Compound	System	Method	Remark	Thermochemical threshold at 0 K [eV]
gas-phase dissociative ionization e⁻ + AlF3(OMe2) → AlF2(OMe2)⁺ + F + 2 e⁻	-	PBE0-D3(BJ)//ωB97X-D3(BJ)	not checked against measurements	12.99
EI fragmentation Cd(OH)$_2$ + e⁻ → [OH]⁺ + Cd(OH) + 2e⁻ (gas phase)	-	r2SCAN-D4//ωB97X-D3(BJ)	not checked against measurements	16.36
the gas-phase dissociative ionization e⁻ + Hf(SiH3)4 → Hf(SiH3)3⁺ (rearranged) + SiH3 + 2 e⁻	-	r2SCAN-D4//ωB97X-D3(BJ)	not checked against measurements	9.08
gas-phase dissociative electron attachment e⁻ + In(MeCp)Me → InMe⁻ + MeCp	-	ωB97M-V//ωB97X-D3(BJ)	not checked against measurements	0.97
gas-phase dissociative electron attachment e⁻ + EtCOOH → CH3CHC(O)OH⁻ + H	parent molecule: propionic acid	ωB97M-V//ωB97X-D3(BJ)	not checked against measurements	2.45
EI fragmentation MoO$_2$(OH) + e⁻ → [OH]⁺ + MoO$_2$ + 2e⁻ (gas phase)	-	ωB97M-V//ωB97X-D3(BJ)	not checked against measurements	17.83
reaction SnH$_2$Br$_2$(g) + e⁻ → SnH$_2$Br⁺(g) + Br⁻(g) + e⁻	-	PBE0-D3(BJ)//ωB97X-D3(BJ)	not checked against measurements	7.77
gas-phase dissociative ionization e⁻ + PH(OMe) → P(OMe)⁺ + H + 2 e⁻	-	PBE0-D3(BJ)//ωB97X-D3(BJ)	not checked against measurements	11.07
reaction PHCl$_2$(g) + e⁻ → PCl$_2$⁺(g) + H⁻(g) + e⁻	-	B2GP-PLYP-D3(BJ)//ωB97X-D3(BJ)	not checked against measurements	11.04
e + Ru(C$_6$H$_6$) → C$_6$H$_6$+ + Ru- + e (ion-pair production, gas phase)	-	r2SCAN-D4//ωB97X-D3(BJ)	not checked against measurements; an atom's spin-orbit lowering may be too small	10.08
reaction InBr$_2$I(g) + e⁻ → InBr$_2$⁺(g) + I⁻(g) + e⁻	-	r2SCAN-D4//ωB97X-D3(BJ)	not checked against measurements	7.45
RuCl2 + F⁺ + 2e⁻ channel in the electron ionization of gas-phase RuFCl2	-	ωB97M-V//ωB97X-D3(BJ)	not checked against measurements	20.68
the gas-phase dissociative ionization e⁻ + AlO(OH) → Al(OH)⁺ + O + 2 e⁻	-	PBE0-D3(BJ)//ωB97X-D3(BJ)	not checked against measurements	13.05
electron-impact cracking of GaCl$_2$Br gas to GaClBr⁺ + Cl + 2e⁻	-	B2GP-PLYP-D3(BJ)//ωB97X-D3(BJ)	not checked against measurements	11.99
reaction TiF$_2$(NH$_3$)(g) + e⁻ → TiF(NH$_3$)⁺(g) + F⁻(g) + e⁻	-	r2SCAN-D4//ωB97X-D3(BJ)	not checked against measurements	9.32
gas-phase dissociative ionization e⁻ + SiMe(OH)3 → SiMe(OH)2⁺ + OH + 2 e⁻	-	r2SCAN-D4//ωB97X-D3(BJ)	not checked against measurements	12.00
gas-phase dissociative electron attachment e⁻ + SiMe2(OSiMe3)2 → (CH3)2SiOSi(CH3)2OSi(CH3)3 + CH3⁻	parent molecule: octamethyltrisiloxane	ωB97M-V//ωB97X-D3(BJ)	not checked against measurements	4.05
dissociative attachment process e + SiFClBrI → F⁻ + SiClBrI in the gas phase	-	r2SCAN-D4//ωB97X-D3(BJ)	not checked against measurements	2.92
the gas-phase ion-pair formation e⁻ + SiH2F2 → SiH2F⁺ + F⁻ + e⁻	-	B2GP-PLYP-D3(BJ)//ωB97X-D3(BJ)	not checked against measurements	11.44
the gas-phase dissociative electron attachment e⁻ + GeH2MeCl → GeHMeCl + H⁻	-	ωB97M-V//ωB97X-D3(BJ)	not checked against measurements	2.73
electron-impact cracking of MoFCl$_2$ gas to MoCl$_2$⁺ + F + 2e⁻	-	ωB97M-V//ωB97X-D3(BJ)	not checked against measurements	13.91
reaction Mo(O)H(g) + e⁻ → MoO⁺(g) + H⁻(g) + e⁻	-	r2SCAN-D4//ωB97X-D3(BJ)	not checked against measurements; a ground state's spin is unsure	9.88
the gas-phase dissociative ionization e⁻ + InCl2(OtBu) → InCl2 + OtBu⁺ (rearranged) + 2 e⁻	-	B2GP-PLYP-D3(BJ)//ωB97X-D3(BJ)	not checked against measurements	8.92
dissociative ionization of gaseous RuClBr$_2$ into RuClBr + Br⁺ + 2 e⁻ by electron impact	-	CCSD(T)//ωB97X-D3(BJ)	not checked against measurements	13.59
dissociative attachment of a free electron to Al(SiH$_3$)Cl (gas phase, products Al(SiH$_3$)⁻ and Cl)	-	CCSD(T)//ωB97X-D3(BJ)	not checked against measurements	3.02
gas-phase ion-pair formation e⁻ + Ir(EtCp)(CO) → Ir(CO)⁺ + EtCp⁻ + e⁻	-	r2SCAN-D4//ωB97X-D3(BJ)	not checked against measurements; a ground state's spin is unsure	10.40
gas-phase dissociative electron attachment e⁻ + FeCp(SiH3)(CO) → Fe(SiH3)(CO) + Cp⁻	-	ωB97M-V//ωB97X-D3(BJ)	not checked against measurements	1.34
gas-phase dissociative ionization e⁻ + MoEtCl3 → MoCl3 + C2H5⁺ + 2 e⁻	-	B2GP-PLYP-D3(BJ)//ωB97X-D3(BJ)	not checked against measurements	10.38
ionizing electron–molecule collision e + Zn(NH$_2$) → NH$_2$ + Zn⁺ + 2e in the gas phase	-	r2SCAN-D4//ωB97X-D3(BJ)	not checked against measurements	10.55
dissociative ionization of gaseous BH(PH$_3$) into B(PH$_3$) + H⁺ + 2 e⁻ by electron impact	-	CCSD(T)//ωB97X-D3(BJ)	not checked against measurements; a ground state's spin is unsure	17.39
gas-phase dissociative electron attachment e⁻ + GeH(NMe2)2 → Ge(NMe2)2 + H⁻	-	r2SCAN-D4//ωB97X-D3(BJ)	not checked against measurements	0.76
gas-phase dissociative ionization e⁻ + Mo(cod)(CO)4 → Mo(cod)(CO)3⁺ + CO + 2 e⁻	cod: 1,5-cyclooctadiene	ωB97M-V//ωB97X-D3(BJ)	not checked against measurements; far from the other functionals	8.10